Calculated properties

| compound | system | method | remark | result |
|---|---|---|---|---|
| pristine Cu₂O(111) | ordered monolayer of the thiol C7H8S (R-SH → RS* + H*, R = benzyl, H* on a surface anion), coverage 4.84 molecules nm⁻², 3 per surface cell | rev-vdW-DF2 | this kind of calculation missed its lab check; such changes were mostly too negative; a non-stoichiometric surface may be more stable; the molecules pull a cation off the surface, and may etch it | surface-dipole contribution to the work function change on coating (vacuum-level step, no band bending) -1.53 eV |
| clean gold (111) surface | ordered monolayer of the thiol C12H26S (R-SH → RS* + ½ H2, R = dodecyl), coverage 5.49 molecules nm⁻², 2 per surface cell | BEEF-vdW on rev-vdW-DF2 geometries | this kind of calculation missed its lab check; without the metal adatoms that real thiolates bind; such changes were mostly too negative; without the herringbone reconstruction | work-function modification Δϕ due to the coating -0.88 eV |
| bare Mo(110) | ordered monolayer of the thiol C12H23F3S (R-SH → RS* + ½ H2, R = 12,12,12-trifluorododecyl), 4.77 molecules per nm², 1 per cell | BEEF-vdW on rev-vdW-DF2 geometries | this kind of calculation missed its lab check; such changes were mostly too negative | work-function modification Δϕ due to the coating -0.62 eV |
| clean copper (100) surface | ordered monolayer of the alkyne C10H18 (R-C≡CH → RCC* + ½ H2, R = octyl), coverage 4.51 molecules nm⁻², 2 per surface cell | r2SCAN+rVV10 on rev-vdW-DF2 geometries | this kind of calculation missed its lab check; such changes were mostly too negative | work-function modification Δϕ due to the coating -1.80 eV |
| adsorbate-free anatase TiO₂(101) | ordered monolayer of the alcohol C18H38O (R-OH → RO* + H*, R = octadecyl, H* on a surface anion), coverage 3.45 molecules nm⁻², 2 per surface cell | BEEF-vdW on rev-vdW-DF2 geometries | this kind of calculation missed its lab check; such changes were mostly too negative; protons moved, so the layer isn't quite the equation's product | surface-dipole contribution to the work function change on coating (vacuum-level step, no band bending) -1.71 eV |
| bare monoclinic ZrO2(-111) | ordered monolayer of the alcohol C12H26O (R-OH → RO* + H*, R = dodecyl, H* on a surface anion), 2.25 molecules per nm², 1 per cell | optB88-vdW on rev-vdW-DF2 geometries | this kind of calculation missed its lab check; such changes were mostly too negative | surface-dipole contribution to the work function change on coating (vacuum-level step, no band bending) -0.55 eV |
| hydroxylated α-Al2O3(0001), with 15.3 bridging OH per nm² | ordered monolayer of the silanetriol C11H26O3Si (O-H* + R-Si(OH)3 → O-Si(OH)2R* + H2O, R = undecyl), 3.41 molecules per nm², 2 per cell | rev-vdW-DF2 | this kind of calculation missed its lab check; such changes were mostly too negative; the silanes aren't cross-linked | surface-dipole contribution to the work function change on coating (vacuum-level step, no band bending) 1.48 eV |
| bare (1̄11)-oriented monoclinic HfO₂ surface | ordered monolayer of the thiol C8H18S (R-SH → RS* + H*, R = octyl, H* on a surface anion), coverage 2.29 molecules nm⁻², 1 per surface cell | optB88-vdW on rev-vdW-DF2 geometries | this kind of calculation missed its lab check; such changes were mostly too negative | surface-dipole contribution to the work function change on coating (vacuum-level step, no band bending) -0.88 eV |
| bare (001)-oriented monoclinic WO₃ surface | ordered monolayer of the carboxylic acid C12H24O3 (R-COOH → RCOO* + H*, R = 11-hydroxyundecyl, H* on a surface anion), coverage 3.69 molecules nm⁻², 2 per surface cell | BEEF-vdW on rev-vdW-DF2 geometries | this kind of calculation missed its lab check; such changes were mostly too negative; protons moved, so the layer isn't quite the equation's product | surface-dipole contribution to the work function change on coating (vacuum-level step, no band bending) -1.70 eV |
| clean ruthenium (0001) surface | ordered monolayer of the thiol C7H8S (R-SH → RS* + ½ H2, R = benzyl), coverage 3.97 molecules nm⁻², 2 per surface cell | rev-vdW-DF2 | this kind of calculation missed its lab check; such changes were mostly too negative | work-function modification Δϕ due to the coating -1.93 eV |
| bare W(110) | ordered monolayer of the phosphonic acid C12H27O3P (R-PO(OH)2 → RPO3* + H2, R = dodecyl), 4.04 molecules per nm², 2 per cell | optB88-vdW on rev-vdW-DF2 geometries | this kind of calculation missed its lab check; such changes were mostly too negative; noisy by about 0.05 eV | work-function modification Δϕ due to the coating -1.65 eV |